Computed values

## PbTlCs (Cm)
DFT (r2SCAN) results
electrons per atom (filled shells, Cs 5p): 5.9
band centre from the Fermi level (filled shells, Cs 5p): -10.28 eV
electrons per atom (filled shells, Tl 6s): 1.6
band centre from the Fermi level (filled shells, Tl 6s): -5.89 eV
electrons per atom (filled shells, Tl 6p): 1.7
band centre from the Fermi level (filled shells, Tl 6p): -2.31 eV